Simulation summary

Q: What does r2SCAN+rVV10 give for a surface O atom (bonded to H and Si, and to Y of the adsorbate; donating an H bond to O; 0.1 Å below the adsorbate-free surface's top heavy atom) beside the adsorbed product of the step O-H* + YCp3 → O-Y(C5H5)2* + CpH on α-cristobalite SiO2(101) surface with 4.9 single silanol groups per nm² (surface coverage 0.61 nm⁻²) (remark: the product may have lower forms)?
A: The bond distance R(O–H) is 0.98 angstrom, the bond distance R(O–Si) is 1.67 angstrom, the bond length between surface O and adsorbate Y is 2.44 angstrom and the donated H-bond length (H···O) is 2.08 angstrom.

Q: What does r2SCAN+rVV10 give for a surface O atom (bonded to H and 2 Zr, and to Hf of the adsorbate; 0.2 Å above the adsorbate-free surface's top heavy atom) beside the adsorbed product of the step O-Hf(C5H5)(NMe2)2* + H2O → O-Hf(C5H5)(NMe2)(OH)* + HNMe2 (earlier: HfCp(NMe2)3 binds at O-H and loses NMe2 as HNMe2) on surface-hydroxylated m-ZrO2(001) (7.5 OH_br/nm²) (surface coverage 0.93 nm⁻²) (remark: the product may have lower forms)?
A: The bond distance R(O–H) is 0.96 angstrom, the shortest O–Zr bond is 2.29 angstrom, the longest O-Zr bond distance is 2.37 angstrom and the bond length between surface O and adsorbate Hf is 2.19 angstrom.

Task: estimate the r2SCAN+rVV10 result for an O atom (bonded to H and C; accepting an H bond from O, donating an H bond to O) of intact adsorbed acetylacetone (enol) on hydroxyl-covered α-Al2O3(0001) bearing 5.1 bridging and 5.1 terminal OH per nm² (surface coverage 0.73 nm⁻²) (remark: a bond of the surface opens).
Answer: bond distance R(O–H) 1.05 angstrom, bond distance R(O–C) 1.31 angstrom, accepted H-bond length (H···acceptor, O donor) 2.04 angstrom, donated H-bond length (H···O) 1.44 angstrom and vertical distance above the highest heavy atom of the adsorbate-free surface 0.6 angstrom

Q: What does r2SCAN+rVV10 give for a surface O atom (bonded to H and Hf, and to Al of the adsorbate; level with the adsorbate-free surface's top heavy atom) beside the adsorbed product of the step O-H* + AlMe2(OiPr) → O-AlMe(OiPr)* + CH4 on HfO2(-111) (monoclinic, hydroxylated, 2.3 terminal OH + 2.3 bridging OH + 2.3 H2O per nm²) (surface coverage 0.76 nm⁻²) (remark: the product may have lower forms)?
A: The bond distance R(O–H) is 0.96 angstrom, the bond distance R(O–Hf) is 2.24 angstrom and the bond length between surface O and adsorbate Al is 1.79 angstrom.